| Compound | Space group | Functional | Remark | Result |
|---|---|---|---|---|
| tetragonal CaY<sub>3</sub>Ag<sub>4</sub> | P4/mmm, #123 | r²SCAN | metallic, and in good metals electrons carry most of the heat | B/G 2.37; compressional wave velocity 3.94 km/s; shear sound velocity 2.04 km/s; v<sub>m</sub> 2.29 km/s; T<sub>Debye</sub> 236 K; minimal lattice thermal conductivity (k<sub>min</sub>) 0.54 W/(m·K) |
| SrCaMg2Sn2 | P3m1 | r²SCAN | - | real dielectric function ε<sub>1</sub>(633 nm) 15; Im(ε) at 633 nm 40 |
| rhombohedral Ti<sub>4</sub>Ni<sub>3</sub>Ir | R-3m, #166 | r²SCAN | - | mean atomic volume 13.8 Å³/atom |
| monoclinic Mg<sub>2</sub>VPt<sub>3</sub>Sb<sub>3</sub> | Cc, #9 | r²SCAN | - | number of 3d electrons per vanadium atom in filled states 3.8; centre of gravity of the occupied V 3d states with respect to the top of the valence band -2.05 eV; number of 5d electrons per platinum atom in filled states 9.1; centre of gravity of the occupied Pt 5d states with respect to the top of the valence band -4.21 eV; number of 5s electrons per antimony atom in filled states 1.7; centre of gravity of the occupied Sb 5s states with respect to the top of the valence band -10.22 eV |
| orthorhombic CaLaAgTe<sub>2</sub>Se | Cmcm, #63 | r2SCAN+rVV10 | - | conduction-band effective mass along a 0.47 m_0; electron m* (∥ c) 1.2 m_0; electron effective mass along b 1.3 m_0 |
| monoclinic Tl<sub>2</sub>Cu<sub>3</sub>PdF<sub>12</sub> | C2, #5 | r²SCAN | - | theoretical min. direct gap 1.16 eV; theoretical E<sub>gap</sub> with SO coupling 1.15 eV |
| Zr8Cu | I4/mmm | r²SCAN | - | ρλ along the worst axis 16.6 ×10⁻¹⁶ Ω m² |
| monoclinic LuTiO<sub>3</sub>Cl | C2/m, #12 | r2SCAN shifted to the HSE06 gap | - | RI (long-wavelength limit) 2.04; optical dielectric constant 4.16; index of refraction at 589 nm 2.09; static electronic birefringence 0.060; double refraction for 589 nm light 0.068; constringence 32 |
| cubic CdZn<sub>7</sub>Se<sub>8</sub> | F-43m, #216 | r²SCAN | - | main component V<sub>zz</sub> of the EFG tensor at Cd 0.00 ×10²¹ V/m² |
| hexagonal YbCu<sub>5</sub> | P6/mmm, #191 | r²SCAN | - | total DOS at the Fermi energy calculated with SOC 1.14 per eV per atom |
| monoclinic Ca<sub>3</sub>In<sub>2</sub>Si<sub>4</sub> | C2/m, #12 | r²SCAN | - | ρλ along the worst axis 147 ×10⁻¹⁶ Ω m² |
| rhombohedral Mn<sub>3</sub>Sn<sub>2</sub>V(PO<sub>4</sub>)<sub>6</sub> | R3, #146 | r2SCAN+U shifted to the HSE06 gap | - | theoretical onset–gap separation (E<sub>onset</sub> − E<sub>gap</sub>) 0.01 eV; direct absorption onset at α = 10 μm⁻¹ 2.33 eV; linear absorption coefficient (direct transitions, 589 nm) 0.00 per μm; ideal solar cell efficiency η (thickness L = 0.5 μm, direct absorption) 16.1 % |